crystal, symmetry, case, theory, result
K2Li2CuGaSe4(001) slab, Ibam, -, r2SCAN meta-GGA, ionization potential 2.61 eV
orthorhombic BeSiN2, Pna21, N vacancy, the study of a defect in DD-RSH-CAM (with r2SCAN's lattice and size correction), donor ionization energy of the anion vacancy relative to the conduction band edge from DD-RSH-CAM 2.25 eV; acceptor charge transition level (CTL) of the defect above E_V in DD-RSH-CAM 5.65 eV; deepest defect level from the nearest band edge (DD-RSH-CAM) 2.25 eV
Cd5ZnO6(10-1) slab, C2/m, -, r2SCAN meta-GGA, surface energy 0.74 J/m²
Mg3TeO6, Ia-3, "ion: Cu, by: interstitial, directions: 1", "r2SCAN (on a learned potential's structures, which DFT didn't relax again where its forces were small, with any size correction from that potential's own relaxations)", interstitial Cu migration barrier along the lowest-energy path 0.92 eV
Cu16Zn8Sn8OTe7Se24, P1, -, HSEsol, calculated E_g 0.56 eV
Y4N2Te3, Pnnm, -, HSE06 hybrid DFT, calculated minimum vertical gap between the valence and conduction bands 0.88 eV; calculated SOC-corrected band gap 0.85 eV
GaTiO3, P1, -, r2SCAN+U, total magnetic moment per atom 0.00 μ_B/atom
Rh2FeGa(331) slab, Fm-3m, -, r2SCAN meta-GGA, work function 4.42 eV